Simulation summary

- amorphous InGaZnO4 of low density (5.53 g/cm³), Ga atom (neighbours O at 1.82, 1.84 and 1.87 Å; H at 1.62 Å; nearest metal Ga at 3.06 Å; 1.62 Å from the defect) at an O vacancy holding two H (charge +2; as one H on metal and a hydroxyl; the missing O was bonded to 3 In and 1 Ga; nearest metals Ga at 1.9 Å, In at 2.3 Å, In at 2.4 Å, In at 2.6 Å and In at 3.5 Å): r2SCAN ΔSCF (remark: not checked against measurements; a learned potential made the glass; includes a lasting rearrangement of the glass; without the cell's charged background, about 0.2 eV higher per unit of positive charge) ΔBE(Ga 2p) relative to the Ga mean in the defect-free film 0.37 eV